DFT results

Compound  System  Theory  Nearest-neighbour distance d_NN of Mn (neighbour: C), charge -2 [Å]  off-center displacement of Mn (charge state -2) [Å]
4H-silicon carbide  Mn_Si, on the 2a site with 4 C neighbours at a mean 1.88 Å  DFT-r2SCAN  2.05  0.03